| compound | space group | case | method | remark | result |
|---|---|---|---|---|---|
| fergusonite LuO₄Ta | C2/c | cadmium dopant on a tantalum site, 12.5% Cd | DFT-HSE06 | - | theoretical largest gap near EF 3.485 eV; theoretical energy separation between the highest filled and lowest empty states 0.612 eV; total spin magnetic moment of the cell 3 μ_B; maximum site-projected spin moment 0.820 μ_B |
| Ba₂F₂GeTe₂ | P-4m2 | antimony dopant on a tellurium site, 1 in 8 | DFT-r2SCAN | - | substitutional energy 1.38 eV |
| SrAgVO4 | P21/m | Mg substituting for Ag, 1 in 4 | MS1 | doubtful: it includes the strain energy of another functional's geometry | substitutional energy -3.07 eV |
| Sr4Mg2BiP3 | Cm | - | DFT-r2SCAN | - | mean nearest-neighbour (NN) distance of bismuth for a coordination number of 2 3.009 angstrom; mean nearest-neighbour (NN) distance of phosphorus for a coordination number of 2 2.651 angstrom |
| STeW | Pm | - | rVV10 | - | volume 22.6 Å³/atom |
| D022 Pd₃Ta | - | gold dopant on a palladium site (site 2 of 2), 1 in 27 | DFT-PBEsol | - | substitutional energy 0.47 eV |
| AsIn₅P₂Sb₂ | Imm2 | - | SG4 | doubtful: it includes the strain energy of another functional's geometry | E_form -0.07 eV/atom |
| Ni₂Si₂Zr | I4/mmm | palladium dopant on a zirconium site, 1 in 5 | DFT-r2SCAN | - | density of states within about 0.4 eV of the Fermi energy 0.550 states/eV per atom |
| Ge3Se2O4 | P1 | - | SevenNet-0 (machine-learned potential) | - | incompressibility 26 GPa |
| NbP₂(010) surface | C2/m | 4.9 Å film | PET-OMat-S (machine-learned potential) | - | surface formation energy 1.65 J m-2 |
| CuGaPd₂Sc₄ | R-3m | neutral palladium-on-scandium antisite (8-fold site), 32-atom cell, from the pure elements | DFT (LDA) | doubtful: it includes the strain energy of another functional's geometry | E_f 0.72 eV |
| CNO₂Sc₄(100) surface | I4/mmm | 9.0 Å film | DFT-HSE06 | doubtful: it includes the strain energy of another functional's geometry | surface formation energy 1.14 J m-2 |
| CaMn₇O₁₂ | Im-3 | neutral vacant oxygen site, 40-atom cell | DFT-r2SCAN | not the ground state | average outward movement of the atoms coordinating the defect site -0.031 angstrom; displacement d_max of the most displaced host atom 0.161 angstrom |
| AgBaSi | P2₁3 | - | DFT-r2SCAN | - | unit-cell parameter a 6.905 angstrom; mass density 5.514 g/cc; average nearest-neighbor distance 2.789 angstrom; min. internuclear distance 2.501 angstrom |
| ordered PbSe₀.₂₅Te₀.₇₅ | Pm | neutral selenium-on-tellurium antisite (site 1 of 3), 32-atom cell | revTPSS | - | theoretical largest gap near EF 0.268 eV; theoretical energy separation between the highest filled and lowest empty states 0.268 eV |
| GeTe₄Y₅(001) surface | I4/m | 9.0 Å film | r²SCAN+rVV10 | - | density of states within about 0.2 eV of the Fermi energy 0.442 states/eV per atom |